DFT results

formula, system, functional, remark, "ΔE_HOMO relative to the polar Pca2_1 film, aligned at the anions [eV]", "CBM relative to the polar Pca21 film's CBM, anion-aligned [eV]"
"vacancy-compensated Sr-doped Pca2₁ HfO2, Sr on 6.25% of cation sites and vacancies on 3.12% of O sites", "εxx = εyy = -2% referred to the polar phase's (111) plane, this phase's own lowest-energy orientation, one SQS realization, Hf30Sr2O62", HSE06 on r²SCAN+rVV10 geometries, not checked against measurements, 0.00, 0.00
monoclinic (P21/c) HfO2 with Er on 6.25% of the cation sites and compensating vacancies on 1.56% of the O sites, "clamped to the polar phase's (001) plane at +2% biaxial strain, in its own lowest orientation, one quasi-random Hf30Er2O63 cell", HSE06 on r²SCAN+rVV10 geometries, not checked against measurements; 4f levels left out, 0.12, 0.49
antipolar Pbca-HfO2 with 6.25% of the host cations replaced by tin, "εxx = εyy = +2% referred to the polar phase's (111) plane, this phase's own lowest-energy orientation, one SQS realization, Hf30Sn2O64", HSE06 on r²SCAN+rVV10 geometries, not checked against measurements, -0.05, -0.24
"vacancy-compensated Ba-doped Pca2₁ ZrO2, Ba on 6.25% of cation sites and vacancies on 3.12% of O sites", "εxx = εyy = +2% referred to the polar phase's (111) plane, this phase's own lowest-energy orientation, one SQS realization, Zr30Ba2O62", HSE06 on r²SCAN+rVV10 geometries, not checked against measurements; the polar phase is strongly distorted; the best-oriented polar phase is strongly distorted, 0.00, 0.00